When cyclo[C(CH₂CH₂)CHCHCHCH]* → cyclo[C(CHCH₂)CHCHCHCH]* + H* on Ru(101̄1) is calculated with rev-vdW-DF2 (remark: this method missed its lab check), the forward activation barrier from the adsorbed reactant is 0.27 eV.

We ran RPBE//rev-vdW-DF2 on the reaction Rh(acac)(cod)* → Rh(acac)* + cod* on Rh(111) precovered with 10.2 Si per nm² (1.57 nm² cell, acac: acetylacetonate, cod: 1,5-cyclooctadiene) (remark: a bond is so stretched that an adsorbate may be little more than its pieces; an adsorbed state may be short-lived; the barrier may be far too high, as the path may not begin at the reactant's lowest pose; the surface itself rearranges; only an estimate, as no saddle converged) and found that its forward activation barrier from the adsorbed reactant is 1.75 eV.